At the r2SCAN+rVV10 level, wurtzite-structure GaN containing 25 at.% strontium and 25 at.% germanium relative to total cations (stress-free, one quasi-random Ga24Sr12Ge12N48 cell, single domain) (remark: the gap is narrow, which makes responses unsure) shows a clamped-ion contribution to the piezoelectric constant e33 of -0.71 C m⁻², an e33, ionic part of 1.57 C m⁻² and a C33 (clamped-ion) of 336 GPa.